tetragonal Au5Cu (space group P4/mmm)
functional: PET-OMAD-S (machine-learned potential)
E_form: 0.0 eV/atom